Calculated properties

Compound; Space group; Method; Remark; Energy relative to the Pmmn structure [meV/atom]
tetragonal HZO; I4_1/a; WC; doubtful: it includes the strain energy of another functional's geometry; 0.12
monoclinic vanadium pentoxide; C2/m; LDA; -; 121.9
tetragonal tantalum pentoxide; I4/mmm; MACE-MPA-0 (machine-learned potential); doubtful; 124.1